Relaxed structures from a DFT study of the reaction O-H* + Ti(NMe2)4 → O-Ti(NMe2)3* + HNMe2 (first ligand exchange) on hydroxylated bixbyite In2O3(111), with 3.4 bridging OH per nm²

They can include metastable forms and reference structures, such as a clean host or a free molecule. Learned potentials proposed many of the starting structures, and made any amorphous part.

A slab (C6H29In48N3O78Ti), relaxed in r2SCAN+rVV10 with the first 49 atoms held:
165
Lattice="14.3236 0 0 -7.1618 12.4046 0 0 0 30" pbc="T T F"
H 4.276 0.312 6.001
H 11.913 3.546 6
H 5.291 8.563 6
H 0.086 6.326 6.257
H -1.729 9.163 6.256
H 1.632 9.319 6.257
O 4.125 0.157 6.938
O 12.12 3.493 6.937
O 5.232 8.755 6.94
O -0.043 6.332 7.211
O 1.694 9.202 7.21
O -1.659 9.272 7.21
O 3.449 5.996 7.622
O -3.697 6.417 7.621
O 0.241 12.394 7.621
O 8.838 3.029 7.812
O 5.363 3.233 7.812
O 7.277 6.14 7.812
O 10.528 0.131 7.859
O 2.008 3.218 7.858
O 8.942 9.053 7.859
In -1.904 5.331 8.169
In 3.492 8.091 8.17
In -1.595 11.385 8.169
In 3.666 1.933 8.328
In 7.031 1.986 8.265
In 10.812 2.209 8.328
In 9.084 5.096 8.264
In 5.364 5.319 8.264
In 7 8.26 8.328
In -0.003 8.269 8.389
In 1.7 5.216 8.525
In -3.497 8.32 8.525
In 1.79 11.269 8.525
In 0.347 2.245 8.673
In -5.394 10.978 8.673
In 5.04 11.583 8.672
O 1.87 0.644 8.817
O 12.826 1.298 8.816
O 6.782 10.46 8.818
O -0.257 4.351 9.133
O 3.517 10.007 9.134
O -3.268 10.448 9.133
O 5.279 0.783 9.196
O 11.002 4.181 9.196
O 5.197 7.437 9.195
O -1.653 7.294 9.305
O 1.667 7.327 9.305
O -0.021 10.185 9.306
O 7.342 2.214 10.34
O 5.468 4.945 10.316
O 8.726 5.18 10.337
O 3.473 2.35 10.506
O 7.46 8.201 10.518
O 10.541 1.826 10.562
O 1.935 4.894 10.685
O -3.905 8.267 10.685
O 1.956 11.648 10.725
O 0.295 2.024 10.842
O -5.559 11.144 10.834
O 5.251 11.643 10.848
In 2.061 0.875 11.141
In 6.888 10.18 11.147
In 5.416 1.292 11.193
In 12.545 1.342 11.152
In 10.504 4.023 11.206
In 5.578 7.064 11.201
In 0.008 4.145 11.305
In -3.585 10.329 11.293
In 3.56 10.312 11.341
In 7.166 4.107 11.356
In 3.815 4.229 11.427
In -2.059 7.386 11.447
In 1.789 6.951 11.465
In 8.909 6.968 11.455
In 0.279 10.5 11.495
In 8.764 1.171 11.574
O -1.597 9.539 11.749
O -0.286 6.257 11.77
O -1.92 3.387 11.94
O 1.87 9.031 11.85
O 5.207 9.036 11.928
O -3.263 12.386 11.93
O 10.845 5.907 12.126
O 3.768 6.417 12.094
O 6.868 0.087 12.167
O 5.567 3.061 12.335
O 8.898 3.263 12.393
O 7.003 6.006 12.374
O 12.698 0.947 13.292
O 1.66 1.005 13.284
O 7.23 10.469 13.268
O 3.311 4.086 13.437
O -3.898 10.176 13.438
O 0.277 3.959 13.488
O 9.031 7.457 13.458
O 3.605 10.655 13.506
O 9.083 0.755 13.69
O 1.499 6.967 13.827
O -1.87 7.625 13.767
O 0.338 10.299 13.838
In -0.344 6.042 13.938
In -1.792 9.691 13.907
In -1.663 3.073 14.095
In 2.074 9.092 14.111
In 5.397 9.415 14.087
In -3.721 12.352 14.078
In -7.111 12.391 14.18
In 3.515 6.066 14.287
In -3.661 6.34 14.316
In 7.145 0.091 14.368
In 10.971 0.172 14.429
In 5.181 3.222 14.399
In 7.287 6.285 14.444
In 8.765 9.281 14.435
In 1.895 2.948 14.467
In 8.973 2.961 14.467
O 3.867 8.11 14.685
O 6.992 2.234 14.783
O -1.988 5.071 14.785
O -1.901 11.59 14.773
O 8.968 5.047 14.909
O 5.463 5.261 14.894
O 3.674 1.849 15.038
O 10.925 2.285 14.994
O 6.948 8.297 15.042
O 5.65 11.389 15.321
O 0.049 1.942 15.39
O -5.439 11.414 15.371
O 2.22 4.765 15.731
O -4.068 8.14 15.69
H -0.224 7.838 16.045
H -0.602 9.559 16.22
H -0.09 1.949 16.343
H 5.465 11.348 16.265
H -5.384 11.547 16.322
O 3.147 11.682 16.289
N 1.452 9.097 16.431
H 2.564 4.628 16.619
H -4.281 7.952 16.609
C 0.04 8.754 16.592
H 2.086 7.098 16.733
N 7.559 0 16.765
H 9.116 1.454 16.767
H 3.323 8.322 17.031
H 5.56 0.603 17.125
H 7.477 2.098 17.053
C 2.265 8.099 17.147
Ti 1.796 11 17.067
H -1.348 11.277 17.211
C 8.154 1.265 17.251
C -0.893 12.237 17.45
H -0.223 8.572 17.643
H 2.001 8.075 18.213
H 8.341 1.204 18.332
H -0.761 12.323 18.537
N 2.161 10.981 18.929
H 3.995 11.973 18.89
H 0.325 10.018 19.296
C 3.315 11.521 19.611
C 1.199 10.398 19.837
H 3.856 10.74 20.164
H 3.024 12.293 20.339
H 1.629 9.557 20.4
H 0.835 11.134 20.569

A slab (C6H29In48N3O78Ti), relaxed in r2SCAN+rVV10 with the first 49 atoms held:
165
Lattice="14.3236 0 0 -7.1618 12.4046 0 0 0 30" pbc="T T F"
H 4.276 0.312 6.001
H 11.913 3.546 6
H 5.291 8.563 6
H 0.086 6.326 6.257
H -1.729 9.163 6.256
H 1.632 9.319 6.257
O 4.125 0.157 6.938
O 12.12 3.493 6.937
O 5.232 8.755 6.94
O -0.043 6.332 7.211
O 1.694 9.202 7.21
O -1.659 9.272 7.21
O 3.449 5.996 7.622
O -3.697 6.417 7.621
O 0.241 12.394 7.621
O 8.838 3.029 7.812
O 5.363 3.233 7.812
O 7.277 6.14 7.812
O 10.528 0.131 7.859
O 2.008 3.218 7.858
O 8.942 9.053 7.859
In -1.904 5.331 8.169
In 3.492 8.091 8.17
In -1.595 11.385 8.169
In 3.666 1.933 8.328
In 7.031 1.986 8.265
In 10.812 2.209 8.328
In 9.084 5.096 8.264
In 5.364 5.319 8.264
In 7 8.26 8.328
In -0.003 8.269 8.389
In 1.7 5.216 8.525
In -3.497 8.32 8.525
In 1.79 11.269 8.525
In 0.347 2.245 8.673
In -5.394 10.978 8.673
In 5.04 11.583 8.672
O 1.87 0.644 8.817
O 12.826 1.298 8.816
O 6.782 10.46 8.818
O -0.257 4.351 9.133
O 3.517 10.007 9.134
O -3.268 10.448 9.133
O 5.279 0.783 9.196
O 11.002 4.181 9.196
O 5.197 7.437 9.195
O -1.653 7.294 9.305
O 1.667 7.327 9.305
O -0.021 10.185 9.306
O 7.323 2.25 10.326
O 5.458 4.94 10.325
O 8.726 5.201 10.335
O 10.551 1.839 10.537
O 3.474 2.351 10.523
O 7.454 8.213 10.522
O 1.94 4.892 10.69
O -3.906 8.277 10.689
O 1.96 11.643 10.701
O 0.297 2.026 10.844
O -5.558 11.142 10.842
O 5.249 11.642 10.849
In 2.052 0.872 11.169
In 5.393 1.309 11.187
In 12.547 1.343 11.156
In 10.504 4.041 11.208
In 5.573 7.072 11.203
In 6.886 10.188 11.159
In 0.006 4.147 11.309
In -3.581 10.336 11.306
In 3.555 10.311 11.339
In 7.167 4.128 11.367
In 8.764 1.193 11.481
In 3.817 4.229 11.453
In 1.791 6.943 11.469
In 8.907 6.984 11.46
In -2.057 7.392 11.453
In 0.28 10.475 11.461
O -0.287 6.258 11.776
O 1.875 9.017 11.838
O -1.608 9.535 11.76
O -1.923 3.39 11.935
O 5.203 9.04 11.935
O -3.269 12.391 11.95
O 6.854 0.072 12.07
O 10.848 5.922 12.131
O 3.773 6.416 12.116
O 5.604 3.043 12.381
O 8.891 3.294 12.385
O 6.999 6.026 12.377
O 12.678 0.945 13.29
O 1.641 0.981 13.315
O 7.212 10.478 13.295
O 9.084 0.794 13.536
O 0.274 3.954 13.489
O 3.329 4.071 13.455
O 9.037 7.475 13.462
O -3.88 10.197 13.481
O 3.572 10.637 13.502
O 1.505 6.962 13.831
O -1.858 7.632 13.794
O 0.343 10.307 13.76
In -1.774 9.699 13.932
In -0.343 6.04 13.95
In -1.677 3.067 14.094
In 2.062 9.088 14.113
In 5.382 9.425 14.089
In -3.708 12.347 14.109
In 7.197 0.064 14.199
In 7.162 12.388 14.231
In 3.524 6.052 14.305
In 10.66 6.34 14.324
In 10.902 0.179 14.413
In 5.216 3.173 14.448
In 7.289 6.286 14.449
In 1.892 2.934 14.465
In 8.963 2.944 14.464
In 8.761 9.288 14.457
O 3.868 8.108 14.744
O -1.993 5.066 14.782
O -1.826 11.624 14.79
O 7.034 2.117 14.899
O 8.96 5.04 14.897
O 5.481 5.226 14.904
O 3.671 1.839 15.048
O 10.905 2.281 14.979
O 6.935 8.295 15.041
O 5.491 11.428 15.343
O 0.027 1.94 15.4
O -5.479 11.404 15.403
O 2.216 4.749 15.729
O -4.09 8.124 15.7
O 2.367 11.924 15.981
H -0.51 8.474 16.082
H -0.299 10.236 16.282
H 5.227 11.196 16.273
H -0.126 1.943 16.351
N 1.494 9.108 16.418
H -5.42 11.52 16.357
H 2.52 4.626 16.633
H 1.448 6.993 16.642
H -4.252 7.958 16.633
C 0.05 9.26 16.62
H 3.003 7.738 16.972
H 4.915 8.58 17.045
C 1.929 7.874 17.087
Ti 2.539 10.691 17.179
H 7.624 0.418 17.708
H -0.209 9.163 17.682
H 6.273 9.49 17.672
C 5.204 9.281 17.83
N 4.42 10.504 17.755
H 1.667 7.89 18.155
H 5.939 11.778 18.5
N 1.489 11.26 18.647
H 11.452 0.002 18.654
C 4.894 11.498 18.707
C 0.488 12.302 18.666
H 5.108 8.783 18.807
H -0.513 11.892 18.862
H 7.862 0.635 19.452
H 4.86 11.127 19.741
H 2.412 9.815 19.864
C 1.636 10.585 19.918
H 0.701 10.096 20.227
H 1.92 11.286 20.715

A slab (C6H29In48N3O78Ti), relaxed in r2SCAN+rVV10 with the first 49 atoms held:
165
Lattice="14.3236 0 0 -7.1618 12.4046 0 0 0 30" pbc="T T F"
H 4.276 0.312 6.001
H 11.913 3.546 6
H 5.291 8.563 6
H 0.086 6.326 6.257
H -1.729 9.163 6.256
H 1.632 9.319 6.257
O 4.125 0.157 6.938
O 12.12 3.493 6.937
O 5.232 8.755 6.94
O -0.043 6.332 7.211
O 1.694 9.202 7.21
O -1.659 9.272 7.21
O 3.449 5.996 7.622
O -3.696 6.416 7.621
O 0.241 12.394 7.621
O 8.838 3.029 7.812
O 5.363 3.233 7.812
O 7.277 6.14 7.812
O 10.528 0.13 7.859
O 2.008 3.218 7.858
O 8.942 9.052 7.859
In -1.904 5.331 8.169
In 3.492 8.091 8.17
In -1.595 11.385 8.169
In 3.666 1.933 8.328
In 7.031 1.986 8.265
In 10.812 2.209 8.328
In 9.084 5.096 8.264
In 5.364 5.319 8.264
In 7 8.26 8.328
In -0.003 8.269 8.389
In 1.7 5.216 8.525
In -3.497 8.32 8.525
In 1.79 11.269 8.525
In 0.347 2.245 8.673
In -5.394 10.978 8.673
In 5.04 11.583 8.672
O 1.87 0.644 8.817
O 12.826 1.298 8.816
O 6.782 10.46 8.818
O -0.257 4.351 9.133
O 3.517 10.007 9.134
O -3.268 10.448 9.133
O 5.279 0.783 9.196
O 11.002 4.181 9.196
O 5.198 7.437 9.195
O -1.653 7.294 9.305
O 1.667 7.327 9.305
O -0.021 10.185 9.306
O 5.465 4.946 10.325
O 8.721 5.166 10.342
O 7.342 2.205 10.353
O 3.48 2.353 10.509
O 7.45 8.204 10.522
O 10.531 1.828 10.58
O 1.954 4.893 10.68
O -3.909 8.26 10.679
O 1.949 11.662 10.727
O 0.307 2.032 10.832
O -5.565 11.141 10.833
O 5.258 11.645 10.838
In 2.064 0.874 11.139
In 12.554 1.352 11.137
In 5.42 1.286 11.197
In 10.481 4.005 11.224
In 5.571 7.067 11.205
In 6.885 10.178 11.16
In 0.019 4.155 11.291
In -3.591 10.324 11.293
In 3.573 10.345 11.316
In 7.168 4.098 11.383
In 3.824 4.224 11.448
In 1.793 6.936 11.446
In -2.064 7.376 11.444
In 8.903 6.964 11.452
In 0.259 10.501 11.468
In 8.759 1.181 11.624
O -0.279 6.265 11.766
O 1.881 9.038 11.771
O -1.604 9.531 11.756
O -1.903 3.405 11.892
O -3.264 12.382 11.919
O 5.188 9.038 11.95
O 10.838 5.902 12.123
O 3.766 6.435 12.127
O 6.859 0.058 12.178
O 5.567 3.05 12.353
O 6.996 6.011 12.371
O 8.875 3.261 12.465
O 12.745 0.935 13.247
O 1.661 1.001 13.277
O 7.209 10.466 13.281
O 9.024 7.475 13.446
O -3.922 10.176 13.426
O 0.301 3.977 13.468
O 3.317 4.094 13.456
O 3.6 10.683 13.5
O 9.057 0.725 13.723
O 1.498 6.996 13.799
O -1.878 7.614 13.763
In -0.334 6.063 13.948
In 2.101 9.096 13.931
In -1.822 9.663 13.923
O 0.345 10.21 13.854
In -1.618 3.111 14.032
In 5.369 9.424 14.118
In -3.73 12.347 14.067
In -7.112 12.389 14.185
In 3.5 6.08 14.324
In 10.656 6.341 14.308
In 7.142 0.026 14.377
In 10.996 0.23 14.391
In 5.179 3.205 14.42
In 7.281 6.297 14.436
In 8.746 9.287 14.432
In 1.898 2.944 14.469
In 8.942 2.963 14.61
O -1.924 11.556 14.748
O 10.973 2.346 14.784
O -1.969 5.092 14.79
O 3.775 8.167 14.78
O 6.938 2.153 14.862
O 8.962 5.1 14.913
O 5.455 5.267 14.897
O 3.656 1.839 15.044
O 6.916 8.298 15.036
O 5.599 11.399 15.325
O 0.065 1.943 15.382
O -5.458 11.409 15.374
O 2.181 4.804 15.698
O -4.072 8.165 15.666
H -0.077 1.961 16.334
H 5.401 11.422 16.268
H -5.402 11.546 16.325
O 3.203 12.356 16.438
H 2.368 4.773 16.64
H -4.208 8.026 16.607
H -0.312 10.028 16.567
H 1.453 10.282 16.55
N 0.311 12.053 16.674
N 9.023 2.725 17.015
H 10.394 4.342 17.048
C 0.509 10.632 16.974
H 6.043 1.149 17.08
H 11.129 2.746 17.15
H 7.927 4.522 17.137
H -1.762 11.923 17.064
H 6.948 3.057 17.207
Ti 9.079 0.727 17.264
C 6.262 0.119 17.366
C 10.278 3.34 17.478
C 7.89 3.499 17.53
H 0.547 10.465 18.059
H 6.379 0.048 18.456
H 10.282 3.425 18.573
H 7.911 3.562 18.627
H 3.652 11.293 18.854
N 9.304 0.311 19.106
H 7.792 1.651 19.698
C 3.09 11.771 19.656
C 8.527 0.968 20.134
H 2.579 10.987 20.234
H 3.799 12.264 20.337
H 7.978 0.24 20.749
H 9.164 1.555 20.812

A slab (C6H29In48N3O78Ti), relaxed in r2SCAN+rVV10 with the first 49 atoms held:
165
Lattice="14.3236 0 0 -7.1618 12.4046 0 0 0 30" pbc="T T F"
H 4.276 0.312 6.001
H 11.913 3.546 6
H 5.291 8.563 6
H 0.086 6.326 6.257
H -1.729 9.163 6.256
H 1.632 9.319 6.257
O 4.125 0.157 6.938
O 12.12 3.493 6.937
O 5.232 8.755 6.94
O -0.043 6.332 7.211
O 1.694 9.202 7.21
O -1.659 9.272 7.21
O 3.449 5.996 7.622
O -3.696 6.416 7.621
O 0.241 12.394 7.621
O 8.838 3.029 7.812
O 5.363 3.233 7.812
O 7.277 6.14 7.812
O 10.528 0.13 7.859
O 2.008 3.218 7.858
O 8.942 9.052 7.859
In -1.904 5.331 8.169
In 3.492 8.091 8.17
In -1.595 11.385 8.169
In 3.666 1.933 8.328
In 7.031 1.986 8.265
In 10.812 2.209 8.328
In 9.084 5.096 8.264
In 5.364 5.319 8.264
In 7 8.26 8.328
In -0.003 8.269 8.389
In 1.7 5.216 8.525
In -3.497 8.32 8.525
In 1.79 11.269 8.525
In 0.347 2.245 8.673
In -5.394 10.978 8.673
In 5.04 11.583 8.672
O 1.87 0.644 8.817
O 12.826 1.298 8.816
O 6.782 10.46 8.818
O -0.257 4.351 9.133
O 3.517 10.007 9.134
O -3.268 10.448 9.133
O 5.279 0.783 9.196
O 11.002 4.181 9.196
O 5.198 7.437 9.195
O -1.653 7.294 9.305
O 1.667 7.327 9.305
O -0.021 10.185 9.306
O 7.326 2.246 10.328
O 5.459 4.938 10.324
O 8.724 5.197 10.334
O 10.549 1.838 10.539
O 3.475 2.354 10.52
O 7.457 8.209 10.519
O 1.939 4.897 10.69
O -3.906 8.277 10.689
O 1.963 11.643 10.706
O 0.296 2.025 10.844
O -5.558 11.142 10.842
O 5.251 11.641 10.848
In 2.055 0.873 11.16
In 5.393 1.312 11.184
In 12.544 1.342 11.156
In 10.503 4.038 11.207
In 5.574 7.066 11.201
In 6.886 10.184 11.154
In 0.007 4.148 11.307
In -3.58 10.336 11.303
In 3.558 10.31 11.346
In 7.166 4.125 11.367
In 8.766 1.19 11.493
In 3.815 4.233 11.451
In 1.792 6.952 11.477
In 8.907 6.981 11.459
In -2.059 7.391 11.452
In 0.285 10.472 11.464
O -0.288 6.259 11.773
O -1.604 9.538 11.757
O -1.924 3.389 11.934
O 1.879 9.025 11.857
O 5.207 9.033 11.929
O -3.268 12.391 11.947
O 6.852 0.072 12.068
O 10.841 5.919 12.129
O 3.774 6.416 12.116
O 5.602 3.043 12.38
O 8.891 3.287 12.387
O 6.999 6.023 12.378
O 12.669 0.943 13.291
O 1.648 0.99 13.302
O 7.208 10.474 13.292
O 0.273 3.955 13.486
O 3.327 4.073 13.454
O 9.027 7.474 13.462
O -3.881 10.194 13.475
O 3.611 10.639 13.511
O 9.076 0.785 13.559
O 1.501 6.969 13.828
O -1.871 7.63 13.774
O 0.341 10.317 13.769
In -0.343 6.042 13.945
In -1.776 9.697 13.927
In -1.678 3.068 14.092
In 5.381 9.407 14.082
In -3.709 12.347 14.104
In 7.174 0.07 14.192
In 2.057 9.107 14.163
In -7.149 12.398 14.199
In 3.515 6.056 14.307
In 10.657 6.341 14.319
In 10.902 0.174 14.437
In 5.209 3.182 14.446
In 1.892 2.938 14.464
In 8.962 2.946 14.465
In 7.284 6.288 14.45
In 8.761 9.289 14.455
O 3.858 8.109 14.741
O -1.995 5.069 14.777
O -1.836 11.621 14.793
O 7.027 2.124 14.896
O 8.957 5.042 14.895
O 5.476 5.232 14.903
O 3.671 1.839 15.044
O 10.903 2.283 14.979
O 6.933 8.301 15.051
O 0.032 1.944 15.391
O -5.47 11.41 15.392
O 5.547 11.46 15.367
O 2.217 4.742 15.723
O -4.086 8.127 15.698
H -0.546 8.208 15.921
O 2.498 11.819 15.996
H -0.116 1.953 16.343
H -0.551 9.97 16.254
H 5.556 11.359 16.325
H -5.402 11.533 16.344
N 1.351 9.039 16.438
C -0.112 9.011 16.542
H 2.502 4.636 16.636
H 1.436 6.92 16.568
H -4.275 7.946 16.623
H 4.549 9.35 16.892
H 2.943 7.75 16.961
C 1.86 7.806 17.059
H 7.599 1.002 17.213
Ti 2.084 10.775 17.316
H -0.436 8.801 17.57
H 6.092 0.236 17.734
C 4.688 9.61 17.947
C 7.133 0.441 18.024
H 5.613 10.209 18.045
H 1.592 7.759 18.125
N 0.696 11.621 18.281
H 4.881 8.662 18.471
N 3.533 10.289 18.486
H 7.11 1.082 18.916
H -0.902 10.608 19.228
C 0.156 10.863 19.388
H 0.707 9.925 19.528
C 3.687 10.584 19.891
H 4.569 11.218 20.074
H 2.815 11.115 20.274
H 0.223 11.425 20.331
H 3.822 9.667 20.484
